With GGA-PBE, we obtain for rock salt tin arsenide (P = 4 GPa) an electronic density of states near the Fermi level (within about 0.2 eV) of 0.296 states/eV per atom, a mean Fermi speed of 15.52 10⁵ m/s, an intraband plasma frequency ω$_p$ (isotropic average) of 9.147 eV and a (ρλ)_avg over directions of 9.001 10⁻¹⁶ Ω m². With GGA-PBEsol, we obtain for IrSi (F-43m) an electronic density of states near the Fermi level (within about 0.2 eV) of 0.376 states/eV per atom, a mean Fermi speed of 8.373 10⁵ m/s and a relative energy vs. the Pnma polymorph of 640.7 meV/atom.